wurtzite GaN (space group P63mc), Ca on Ga's site next to Fe on Ga's site, charge +1, spin 5/2, about Cs symmetry, nucleus: Ga with 4 N at 1.91 to 1.96 Å, 3.23 Å from the atom with the most spin, mean of 2 alike | HSE06 (remark: the ground state is unsure) | ⁶⁹Ga quadrupole coupling constant -16.1 MHz | quadrupolar asymmetry parameter η<sub>Q</sub> 0.69 | atomic spin population (Voronoi partitioning) 0.017 electrons | l = 0 projected spin population in the atom's PAW sphere 0.004 electrons | p-orbital spin population in the atom's PAW sphere 0.014 electrons | d-projected spin magnetization within the atom's PAW sphere 0.001 electrons